Compound, Space group, Case, Method, Remark, Result
amorphous In-Ga-Zn oxide (In:Ga:Zn = 5:1:6), -, "Ga atom (bonded to 4 O at 1.82 to 1.91 Å), defect-free, quenched sample 7", HSE06 on r2SCAN geometries, such values missed their lab check; a learned potential made the glass, quadrupole interaction constant C_Q of the ⁷¹Ga nucleus -17.0 MHz
a-InGaZnO (In:Ga:Zn = 2:1:3), -, "Zn atom (bonded to 4 O; 2.52 Å from the defect) at an O vacancy holding one H (charge +1; as H on metal; the missing O was bonded to 2 In and 2 Zn; nearest metals Zn at 2.0 Å, In at 2.1 Å, In at 2.4 Å, Zn at 2.5 Å and Zn at 3.5 Å)", LAK on r2SCAN geometries, such values missed their lab check; a learned potential made the glass, ⁶⁷Zn quadrupole coupling C_Q (eQV_zz/h) 28.1 MHz
cubic ordered Ga0.875Al0.125As, No. 216, "P(Al) center, ordered phase of the alloy", HSE06, -, "zero-phonon transition energy for electron capture by the q = +2 defect 0.75 eV; relaxation energy for electron capture in charge state +2 0.20 eV; average vibrational quantum for electron capture by a centre of charge +2 23 meV; lower bound to the Huang-Rhys S factor for electron capture at a centre in charge state +2 8.6; classical NMP barrier (e⁻ capture, initial charge state +2) 0.37 eV; free-to-bound emission peak (radiative electron capture, initial q = +2) 0.54 eV"
A-La2O3, -, "(Hf(La) + H(i)) complex, charge -1, spin 1/2, about Cs symmetry, nucleus: La with 7 O at 2.39 to 2.93 Å, with the most spin, mean of 2 alike", DD-PBE0 on HSE06 geometries, "hardly checked against measurements for such a metal; a lower, rearranged state exists; the cell is far too small for this state; the orbital term is left out, and may be large; the isotropic part lacks core polarization", isotropic HFCC for lanthanum-139 17.8 MHz; axial component T of the ¹³⁹La A-tensor (A∥ = a_iso + 2T) 8.79 MHz
clean α-Al2O3(0001) slab, -, "F atom (in F4W; bonded to W, and to Al of the surface; one of 2 alike) of the adsorbed product of the step WF5* → WF4* + F* (earlier: WF6 dissociates at its bond to F), surface coverage 0.73 nm⁻²", r2SCAN+rVV10, the product may have lower forms, interatomic distance between bonded F and W atoms 2.11 Å; r(F_ads–Al_surf) 1.79 Å; vertical distance above the highest heavy atom of the adsorbate-free surface 1.9 Å
4H-SiC, No. 186, "(F(C) + Mg(Si)) complex, 4H polytype, charge +1, Cs symmetry, local vibrational mode: the only one, mostly of atoms other than the defect's Mg and F", r2SCAN, may depend on the cell's size and k-points; may lie within the host's longitudinal optical band, harmonic vibrational wavenumber 973 1/cm
gaseous MoF4(NH2), -, name: amidotetrafluoromolybdenum, G0W0@ωB97X-D3(BJ)//ωB97X-D3(BJ), not checked against measurements, "binding energy of occupied level 1 counted down from the HOMO, degenerate levels counted once 9.9 eV; binding energy of occupied level 2 counted down from the HOMO, degenerate levels counted once 12.1 eV; binding energy of occupied level 3 counted down from the HOMO, degenerate levels counted once 14.2 eV; binding energy of occupied level 4 counted down from the HOMO, degenerate levels counted once 14.6 eV; binding energy of occupied level 5 counted down from the HOMO, degenerate levels counted once 15.1 eV; binding energy of occupied level 6 counted down from the HOMO, degenerate levels counted once 15.4 eV"
hexagonal Ti, No. 194, "S(i) center, most stable position, S coordination: 6 Ti, S source: S2(g)", RPBE on rescaled r2SCAN geometries, not checked against measurements, solution energy without ZPE correction -2.10 eV; E_sol incl. r2SCAN ZPE -2.05 eV
"cleavage of Hf–O in Hf(OH)3–OY(OH)2(H2O) by H2O2 (aq., O–O intact), doped or mixed HfO2 cluster model", -, "3 additional explicit water molecules, 1 M etchant, pathway in which the metal first binds the incoming group", ωB97M-V/SMD//B3LYP-D4, "this method missed its lab check; the change with temperature is unreliable; the metal has fewer neighbors than in many solids, so may react far more easily than its film; the metal may hold too few waters; ωB97M-V's barriers on metals are below measured ones; forms with a further bridge, which can be much lower, were left out", Gibbs energy of activation at 80 °C taken as the largest increase from the reactants or any preceding minimum 61.8 kJ mol⁻¹; log10 of the reaction rate per bond in 1/s from the Eyring equation at 80 °C with 1 M etchant 3.7
beta-Si3N4, P63/m, K on Si's site, HSE06, a further charge may be stable, max. stable charge state q 1 e; lowest stable charge state -3 e
elementary step AlH2* + NiCl2* → AlH2Cl* + NiCl* on Al-terminated Ni2Al3(10-11), -, -, optB88-vdW//rev-vdW-DF2, the same calculation in rev-vdW-DF2 missed its lab check, energy barrier measured from the isolated adsorbed reactants 0.69 eV
Ga vacancy (V_Ga) near the heterojunction of pseudomorphic Al0.25Ga0.75N with GaN(0001), -, "d = 4.2 Å from interface 1 into Al0.25Ga0.75N, the Ga face (0001) of GaN against Al0.25Ga0.75N, 4-fold N coordination", HSE06, one site in one model; the defect moves or rebonds away from this site; not converged with the cell's size; this method missed its lab check; includes rebonding, mass-weighted displacement ΔQ between charge states +3 and 0 11.6 amu^½ Å
"SiH3SiH2 on Si-precovered (8.9 nm⁻²), Si-terminated Mo3Si(110)", -, slab cell with a surface area of 1.35 nm², RPBE//rev-vdW-DF2, the same calculation in rev-vdW-DF2 missed its lab check on clean surfaces, "formation energy (reference species: SiH4(g), H2(g)) -0.28 eV"
Si vacancy–H complex near the HfO2/Si(001) interface, -, "top interface HfO2/Si(001), no. 1, 3.1 Å on the Si side", r2SCAN, one site in one model; includes a wider rearrangement of the stack; the carrier is trapped on other atoms nearby; the passivant doesn't stay bonded at the defect; the defect moves or rebonds away from this site; its depth differs with its charge; not checked against measurements, "E_bind of H (isolated-atom reference, positive = stable against loss of the atom), same charge +1 with and without the atom 2.65 eV"
tetragonal Ru2Al3, No. 139, argon trapped by the ruthenium vacancy, r2SCAN+rVV10 on rescaled r2SCAN geometries, "not checked against measurements; the small cell strains the interstitial, raising its energy", log10 of the vacancy concentration per host atom required to trap 50% of the Ar at 100 °C -69.1; log10 of the vacancy concentration per host atom required to trap 50% of the Ar at 400 °C -38.8; log10 of the vacancy concentration per host atom required to trap 50% of the Ar at 800 °C -24.7
acetylacetonate loss Rh(acac)(CO)2* → Rh(CO)2* + acac* over Rh(211) carrying a preadsorbed H layer of 11.2 per nm², -, "1.78 nm² cell, acac: acetylacetonate", rev-vdW-DF2, -, "rhodium-oxygen distance in the activated complex (bond being broken) 2.79 Å; magnitude of the imaginary vibrational wavenumber at the saddle point, slab kept rigid 56 1/cm; net QTAIM charge on the adsorbate in the transition state -0.71 e; ΔZPE‡ (forward) -0.03 eV"